Calculated properties

At the rev-vdW-DF2 level, CSe2 (carbon diselenide) (space group P42/mnm, No. 136) (strained +2.25% in shear between [110] and [001]) shows a computed direct gap E_g,dir of 2.364 eV.